Computed values

Within optB88-vdW//r2SCAN+rVV10, the reaction [C6H6N]* + HfCl4 → Cl* + [C6H6N]HfCl3 at a full inhibitor layer of aniline (bound by aniline + OH* → C6H6N* + H2O; 4.6 per nm²), less one molecule per cell, on OH-covered m-HfO2(-111) (terminal hydroxyls: 2.3 nm⁻², bridging hydroxyls: 2.3 nm⁻²) (1.31 nm² cell) (remark: not checked against measurements) is found to have a ΔE_rxn (separated reactants → adsorbed products) of -0.52 eV and an overall reaction energy, separated reactants to separated products of 0.53 eV.